First-principles data

* NiAs-type SnCu, Si_{Sn} defect, substituted fraction x = 1/16: DFT-PBEsol substitutional energy 0.53 eV
* SiO2 (silica) (Cc, No. 9), Sb_{Si} defect (site 2 of 2), substituted fraction x = 1/12: rev-vdW-DF2 (remark: doubtful: it includes the strain energy of another functional's geometry) substitutional energy 6.17 eV
* LaIr3Ni2 (P6/mmm, No. 191), Pd_{Ni} defect, substituted fraction x = 1/12: DFT-PBEsol substitutional energy 0.26 eV
* Sc3BSn (R-3m), Sb substituting for Sn, 1 in 7: DFT-PBEsol substitutional energy -0.45 eV
* GeS2 (germanium disulfide) (I-42d, No. 122), I_{S} defect, substituted fraction x = 1/20: PET-OMat-S (machine-learned potential) substitutional energy 0.75 eV
* MgSn5Te6 (C2/m, No. 12), Bi_{Sn} defect (site 2 of 3), substituted fraction x = 1/15: DFT (r2SCAN) (remark: doubtful) substitutional energy 0.68 eV
* Mg2SiO4 (Cmc21), Sn substituting for Si, 1 in 6: r2SCAN-L (remark: doubtful: it includes the strain energy of another functional's geometry) substitutional energy 3.32 eV
* AgAuGa2Se4 (I-4, No. 82), Si_{Ga} defect (site 1 of 2), substituted fraction x = 1/10: DFT (LDA) (remark: doubtful: it includes the strain energy of another functional's geometry) substitutional energy 1.73 eV